Simulation summary

HSE06 on r2SCAN geometries gives a Ga atom (bonded to 4 O; 3.53 Å from the defect) at interstitial H (charge -1; as H on metal; nearest metals In at 1.8 Å, Ga at 2.5 Å, Ga at 2.7 Å, Ga at 2.9 Å and Ga at 3.0 Å) in amorphous In-Ga oxide (In:Ga = 1:5) (remark: such values missed their lab check; a learned potential made the glass; usually not the lowest form at this charge) a ⁷¹Ga quadrupole coupling constant (C_Q) of 13.2 MHz. HSE06 on r2SCAN geometries predicts that a Ga atom (bonded to 4 O; 2.44 Å from the defect) at interstitial H (charge -1; as a hydroxyl; nearest metals Ga at 2.4 Å, Ga at 2.4 Å, Ga at 2.6 Å, Ga at 2.9 Å and Ga at 3.0 Å) in amorphous Ga-Zn mixed oxide with a molar Ga-to-Zn ratio of 2:1 (remark: such values missed their lab check; a learned potential made the glass; metals trap two of the electrons; includes a lasting rearrangement of the glass) has a ⁷¹Ga quadrupole coupling constant (C_Q) of 23.1 MHz. LAK on r2SCAN geometries gives a Ga atom (bonded to 4 O; 3.00 Å from the defect) at interstitial H (charge +1; as a hydroxyl; nearest metals Ga at 2.3 Å, Ga at 2.4 Å, Ga at 2.7 Å, Ga at 2.7 Å and Ga at 3.0 Å) in non-crystalline Ga₂O₃ (remark: such values missed their lab check; a learned potential made the glass) a ⁷¹Ga quadrupole coupling constant (C_Q) of 14.5 MHz.